LAK on r2SCAN geometries predicts that an In atom (bonded to 5 O; 3.94 Å from the defect) at interstitial H (charge +1; as a hydroxyl; nearest metals Zn at 2.4 Å, Ga at 2.5 Å, Ga at 2.6 Å, In at 2.8 Å and In at 3.0 Å) in low-density a-InGaZnO₄ model with ρ = 4.75 g·cm⁻³ (remark: such values missed their lab check, which had only other elements; a learned potential made the glass; includes a lasting rearrangement of the glass) has a quadrupole coupling C_Q of ¹¹⁵In of -143 MHz.

LAK on r2SCAN geometries predicts that an O atom (bonded to 1 In and 3 Zn; 3.07 Å from the defect) at interstitial H (charge -1; as H on metal; nearest metals Zn at 1.6 Å, Zn at 1.7 Å, Zn at 2.7 Å, Zn at 2.7 Å and Zn at 2.8 Å) in amorphous In-Zn-O with In:Zn = 1:5 (remark: such values missed their lab check; a learned potential made the glass; usually not the lowest form at this charge) has a quadrupole coupling C_Q of ¹⁷O of 1.81 MHz.

r2SCAN+rVV10 on rescaled PBEsol geometries predicts that the open [112̄] step on the (111) surface of CoSi₂ (unreconstructed fluorite lattice, single-height step modelled by a stepped (132) surface, terraces 7.5 Å across capped by a whole Si-Co-Si triple layer, third most favourable edge in PBEsol with chemical potentials halfway between their limits, 4-coordinate Co as the most undercoordinated atom, 1 Si atom missing per repeat compared with the bulk and terraces) (remark: this method missed its lab check) has a step formation energy per period (chemical potentials midway between the pure elements' limits) of 2232 meV, a step formation energy per length (chemical potentials midway between the pure elements' limits) of 343.4 meV/Å, a step formation energy per period (Co-rich, at pure Co's chemical potential) of 1908 meV and a step formation energy per period (Si-rich, at pure Si's chemical potential) of 2556 meV.

r2SCAN+rVV10 predicts that SrTiO₃ (perovskite, 8 f.u.) with 1 In-for-Ti and 1 Ta-for-Ti substitutions (minimum-energy configuration among those examined, symmetry P1, at zero applied stress) (remark: not checked against measurements; functionals give different space groups) has an effective coordination number of Ti of 5.7, a largest displacement of Ti from its ideal site of 0.13 Å, a mean bond length of Ta of 1.973 Å, a shortest bond of Ta of 1.925 Å, an effective coordination number of Ta of 5.9 and a largest displacement of Ta from its ideal site of 0.02 Å.

HSE06-D3(BJ)//r2SCAN+rVV10 gives the etch step F2(g) → 2 F (each on 1 Ge) (F2 breaking its F-F bond) on bare Ge(100), with buckled dimers (p(2×2)) (1.28 nm² cell) (remark: its k-points omit Γ, so the gap may be too wide) a calculated gap of the thin slab with its surface states (before the step) of 0.75 eV, a highest occupied level of the slab (before the step, relative to vacuum) of -5.08 eV, a lowest unoccupied level of the slab (before the step, relative to vacuum) of -4.33 eV and a calculated gap of the thin slab with its surface states (with the products adsorbed) of 0.93 eV.

RPA+rSE@PBEsol//r2SCAN+rVV10 predicts that SiH₄ on amorphous Si₃N₄ (4.3 NH₂ and 4.3 NH per nm²) (molecular adsorption, coverage 0.86 nm⁻²) (remark: not checked against measurements; one small patch, and a learned potential made the glass; the surface is metastable, as it has a lower form) has an adsorption energy (negative if bound) of -0.35 eV.

hybrid DFT (HSE06) predicts that Ti substitutional at the Hf site of freestanding single-layer 1T-HfSe₂ (remark: not checked against measurements) has a formation energy when neutral (from hcp Ti and hcp Hf) of 0.90 eV.

hybrid DFT (HSE06) gives the B–B complex (B_{C}–B_{C}) in 4H-SiC (most favourable atomic arrangement for each defect charge) (remark: a charge isn't stable at this strain; not checked against measurements) a change in formation energy at -1% strain under uniaxial stress along [100] in the most favourable orientation (charge +1, Fermi level at the valence band top) of -28 meV.

HSE06 on r2SCAN geometries predicts that a Zn atom (bonded to 4 O; 2.66 Å from the defect) at interstitial H (charge -1; as H on metal; nearest metals Zn at 1.6 Å, In at 1.9 Å, Zn at 2.4 Å, Zn at 2.7 Å and In at 2.8 Å) in amorphous In-Zn-O with In:Zn = 1:1 (remark: such values missed their lab check; a learned potential made the glass; usually not the lowest form at this charge; the sign means little, as η is near 1) has a quadrupole coupling C_Q of ⁶⁷Zn of -16.2 MHz.

optB88-vdW//rev-vdW-DF2 gives the reaction CH₃CH₂C(C)O* + O* → CH₃CHC(C)O* + OH* on the Mo(321) surface (remark: not checked against measurements) a reaction energy (each species adsorbed separately) of 0.58 eV.

hybrid DFT (HSE06) gives a Co interstitial in sinoite (Si₂ON₂) (using elemental reference phases for the atomic chemical potentials) (remark: a lower state may be missing; a hybrid suits this metal reservoir poorly; not checked against measurements) a formation energy with Fermi level at valence band top (charge -3) of 20.30 eV.

r2SCAN on PBEsol geometries gives randomly distributed Ru vacancies in Ru₂Al₃ (space group No. 139) (12.0 defects per 100 lattice sites, i.e. 30% of the Ru sublattice) a rough share of the projected density of states at the Fermi level (on Al) of 15 % and a rough share of the projected density of states at the Fermi level (on Ru) of 85 %.

r2SCAN+rVV10 gives layered hexagonal (held flat) Al0.83Sc0.17N with Y on 8.33% of the cation sites (stress-free, one quasi-random Al36Sc8Y4N48 cell) a volume per cation site of 21.82 Å³ and a c/a ratio of 1.263.

r2SCAN on HSE06 geometries predicts that the B–S complex (B_{Si}–S_{Si}) in c-Si (charge 0, spin 1/2, about C3v symmetry, nucleus: Si with 4 Si at 2.35 to 2.38 Å, 3.79 Å from the atom with the most spin, mean of 6 alike) (remark: probably depends on the cell's size; the isotropic part lacks core polarization) has an isotropic ²⁹Si hyperfine coupling a of -9.59 MHz and an axial ²⁹Si hyperfine coupling b (A∥ = a + 2b) of -1.08 MHz.

scalar-relativistic LDA predicts that an isolated Cs⁰–Bi⁰ atom pair (ΔE = E_pair − ΣE_atom, lowest electronic state identified) (remark: not checked against measurements) has an interaction energy (0.9 Å apart) of 621.7 eV, an interaction energy (1 Å apart) of 398.7 eV and an interaction energy (1.1 Å apart) of 261.3 eV.

DFT (LDA) predicts that the tetragonal P42/nmc phase of ZrO₂ with Ca on 3.12% of the cation sublattice, 1.56% of O sites vacant for charge compensation and a further 3.12% vacant without compensation (no applied stress, one SQS realization with cell contents Zr₃₁CaO₆₁) (remark: the same calculation in r2SCAN+rVV10 missed its lab check) has a mean static permittivity (at fixed strain) of 39.4, a lowest principal static permittivity (at fixed strain) of 22.1, a middle principal static permittivity (at fixed strain) of 45.3 and a highest principal static permittivity (at fixed strain) of 50.7.